DFT (r2SCAN) gives orthorhombic Al₅AsSb₄ (space group Imm2) an average electron effective mass of 0.38 m_e.

MACE-MPA-0 (machine-learned potential) predicts that orthorhombic ZrSc₇Si (space group Fmm2) has a formation enthalpy of -0.12 eV/atom.